When the reaction Ru(chd)(CO)3 → Ru(chd)(CO)2* + CO (Ru(chd)(CO)3 = tricarbonyl(1,3-cyclohexadiene)ruthenium) at a full inhibitor layer of (dimethylamino)trimethylsilane (bound by SiMe3(NMe2) + H* → SiC3H9* + C2H7N; 2.8 per nm²), less one molecule per cell, on amorphous SiO2 with 4.1 OH per nm² (1.45 nm² cell) is calculated with r2SCAN+rVV10 (remark: one patch of a glass that a learned potential made; the slab has a lower form), the transition-state Ru–O distance (reacting atoms) is 2.95 Å and the transition-state Ru–C distance (reacting atoms) is 3.11 Å.